- cadmium chloride CdCl2, nanosheet: WC in-plane ⟨Y_2D⟩ 27.50 N/m
- lead telluride PbTe (Fm-3m), pressurized to 4 GPa: r2SCAN meta-GGA isotropic shear modulus μ (Hill approximation) 31.29 GPa, polycrystalline Young's modulus (Hill) 79.82 GPa, second-order elastic constant C11 161.7 GPa, second-order elastic constant C12 8.10 GPa, second-order elastic constant C44 15.39 GPa; vs experiment: PbTe (Fm-3m) at ambient pressure: shear modulus = 21.1 GPa (300 K, ultrasonic pulse-echo), C11 = 107.5 GPa (single crystal); PbTe (cubic, Fm-3m) at ambient pressure: Young's modulus = 56 GPa (polycrystal, 293 K), C12 = 8 GPa; PbTe (rock salt, Fm-3m) at ambient pressure: C44 = 13.43 GPa (300 K)
- WMo3S6Se2 (Cm): PBE0@PBE theoretical direct band gap 2.672 eV
- wurtzite CuCl: GW (G₀W₀@PBE) theoretical energy gap 1.28 eV; vs experiment: CuCl (γ): band gap = 3.4 eV (direct)
- Ge2SbInTe5 (P3m1), 10% unlike-species pairs, P3m1 ordering: DFT-LDA (remark: doubtful: it includes the strain energy of another functional's geometry) energy difference ΔE with respect to the P3m1 arrangement having 20% dissimilar-atom pairs 1.973 meV per atom
- Zn2CdSeTe2 (Cm): r2SCAN meta-GGA lowest zone-center optical phonon frequency (negative if imaginary) 44.15 1/cm
- Ag-In-Sn compound Ag5InSn2 (Pmm2): GGA-PBE volume 20.7 Å3/atom
- V-Ga-Sn compound V6GaSn (Pm-3), alternating spin-up and spin-down (111) planes: DFT-LDA theoretical energy gap 0.00 eV
- hexagonal La2O2S (P-3m1): optB88-vdW (remark: doubtful: the differences between the cells may be largely numerical noise or rounding; without LO-TO splitting) ω_max(Γ) 395 1/cm
- ordered In0.4Ga0.4Al0.2P (C2), Imm2 configuration: GGA-PBEsol (remark: doubtful: it relaxed to a cell whose proportions differ from the given one's by over 8%) volume 22.2 Å3/atom
- Co2Pb3Si4O14 (C2): PBE+U largest on-site spin moment 2.980 μB
- ZrWSi2 (Pmmm), at 6 GPa: r2SCAN meta-GGA lattice constant a 3.493 Å, lattice parameter b 3.880 Å, c 4.567 Å, ρ_calc 8.886 g/cm3, mean NN distance 2.611 Å, distance from silicon to the closest atom in its first coordination shell 2.611 Å